DFT results

Calculations on ScCuMnGe2 [I-4m2] with DFT-PBEsol yield a bulk modulus of 112 GPa. With PET-OMat-S (machine-learned potential), we obtain for KAg2Sb [Fm-3m] a bulk modulus of 37 GPa. With DFT-PBEsol, we obtain for Cd3Nb2O8 [C2/m, monoclinic] a bulk modulus of 106 GPa. With PET-MAD-S 1.6 (machine-learned potential), we obtain for W6MoRh [Cmmm, orthorhombic] a bulk modulus of 248 GPa. With PET-OMat-S (machine-learned potential), we obtain for TiZr2MoN4 [P3m1] a bulk modulus of 249 GPa. With PET-OMat-S (machine-learned potential), we obtain for Cs2LaBiSe4 [P2/m, monoclinic] a bulk modulus of 30 GPa. With DFT-PBEsol, we obtain for A15 Mo3Ga [Pm-3n] a bulk modulus of 250 GPa. With BEEF-vdW, we obtain for PdAlO2 [R-3m, rhombohedral] a bulk modulus of 177 GPa. With DFT-PBEsol, we obtain for Na2AgRhCl6 [R3, rhombohedral] a bulk modulus of 17 GPa. Calculations on HgZn5S4Te2 [Cm, monoclinic] with Stillinger-Weber (force field) yield a bulk modulus of 84 GPa. With rev-vdW-DF2, we obtain for MgIrRhAl [F-43m, cubic] a bulk modulus of 181 GPa. Calculations on Hf2ZrSnSe8 [P3m1, trigonal] with PET-OMat-S+D3(BJ) (machine-learned potential) yield a bulk modulus of 39 GPa.